DFT results

crystal & system & theory & remark & quadrupole coupling C_Q of ¹⁷O [MHz] & field-gradient asymmetry η \\
\hline
amorphous phase of InGaZnO4 (270 K/ps quench) & O atom (bonded to 1 In, 1 Ga and 1 Zn at 1.82 to 2.06 Å), undefected host, quenched structure no. 3 & r²SCAN & such values missed their lab check; a learned potential made the glass & -4.87 & 0.89 \\